Simulation summary

* CuIrS2 (space group P2/m): HSE06 a 6.261 Å, cell length b 3.573 Å, cell length c 6.271 Å, density 7.849 g/cm3, mean NN distance 2.284 Å, conventional-cell β 105.3 °
* monoclinic ZrTiSi₂O₈ (space group Cm), tantalum atom occupying a titanium lattice site (Ta_Ti), site fraction 1/4: r²SCAN a 12.00 Å, cell length b 3.659 Å, cell length c 6.887 Å, avg. dopant–NN distance (5 neighbors) 1.960 Å, change in cell volume per atom 1.045 %